First-principles data

C(0001) (graphite), one impact of a neutral 48 eV Ar atom, incident along the normal, aimed at a point 0.1 Å from the middle of the widest gap between the top atoms, on a line that passes 1.32 Å from C at the top and 1.36 Å from C at the top, slab at 0 K by r2SCAN molecular dynamics (remark: not checked against measurements; one trajectory, not a mean) => number of the slab's bonds left broken 0.00
adsorbate-free W(110), one impact of a neutral 15 eV Ar atom, impact along the surface normal, target point offset 0.1 Å from the highest W, lateral distances 0.10 Å to top W and 1.48 Å to subsurface W (2.1 Å deep), substrate temperature 0 K by r2SCAN molecular dynamics (remark: not checked against measurements; one trajectory, not a mean) => number of the slab's bonds left broken 0.00
adsorbate-free Pt(111), one impact of a neutral 14.3 eV Xe atom, 45° off normal, 0 K slab, initial line of flight 0.92 and 1.05 Å from two outermost-layer Pt atoms by r2SCAN molecular dynamics (remark: not checked against measurements; one trajectory, not a mean) => number of the slab's bonds left broken 0.00
ML MoS₂, one impact of a neutral 50 eV Ar atom, incident along the normal, aimed at a point 0.1 Å from the highest atom, which is S, on a line that passes 0.10 Å from S at the top and 1.73 Å from Mo 1.6 Å below the top, slab at 0 K by r2SCAN molecular dynamics (remark: not checked against measurements; one trajectory, not a mean) => number of the slab's bonds left broken (between the atoms that remain, after relaxing) 0.00, number of new bonds in the slab (between the atoms that remain, after relaxing) 0.00
initially bare Si(100), with buckled dimers (p(2×2)), after adding 10.2 Cl per nm², one impact of a neutral 25 eV Ar atom, incident along the normal, on a line that passes 1.55 Å from Cl 0.7 Å below the top and 1.81 Å from Cl 1.9 Å below the top, slab at 0 K by r2SCAN molecular dynamics (remark: not checked against measurements; one trajectory, not a mean) => number of the slab's bonds left broken (between the atoms that remain, after relaxing) 1, number of new bonds in the slab (between the atoms that remain, after relaxing) 2
rearranged form of amorphous SiO2 with F, one impact of a neutral 15 eV Ar atom, incident along the normal, on a line that passes 0.56 Å from F 1.4 Å below the top and 0.92 Å from Si 2.3 Å below the top, slab at 0 K by r2SCAN molecular dynamics (remark: not checked against measurements; a longer run might end differently; one trajectory, not a mean; a learned potential made the glass) => number of the slab's bonds left broken 0.00
rearranged form of amorphous Si3N4 with NH2 and NH, one impact of a neutral 25 eV Ar atom, incident along the normal, on a line that passes 1.12 Å from N 4.2 Å below the top and 0.41 Å from Si 5.2 Å below the top, slab at 0 K by r2SCAN molecular dynamics (remark: not checked against measurements; one trajectory, not a mean; a learned potential made the glass) => number of the slab's bonds left broken 0.00
chlorinated monoclinic HfO2(-111), with 2.3 terminal Cl and 6.9 bridging Cl per nm², one impact of a neutral 25 eV Ar atom, incident along the normal, aimed at a point 0.1 Å from the highest atom, which is Cl, on a line that passes 0.07 Å from Cl 2.1 Å above the top and 0.70 Å from Hf 0.2 Å below the top, slab at 0 K by r2SCAN molecular dynamics (remark: not checked against measurements; one trajectory, not a mean) => number of the slab's bonds left broken (between the atoms that remain, after relaxing) 4, number of new bonds in the slab (between the atoms that remain, after relaxing) 3